According to HISS, a Si vacancy with added 3 H near the interface of Si3N4 on Si(001) (3.8 Å into the Si from interface 1) (remark: one site in one model; the defect moves or rebonds away from this site; includes a wider rearrangement of the stack; its rebonding leaves an atom further out short of a bond; not checked against measurements) has an energy required to remove 3 H as free atoms, with the charge staying at -1 of 8.85 eV.

At the HSE06 level, a near-interface Si vacancy bearing 3 H atoms in the Si4O5N2/Si(001) stack (1.0 Å into the Si from interface 1) (remark: one site in one model; its rebonding leaves an atom further out short of a bond; not checked against measurements) shows an energy required to remove 3 H as free atoms, with the charge staying at +2 of 7.99 eV.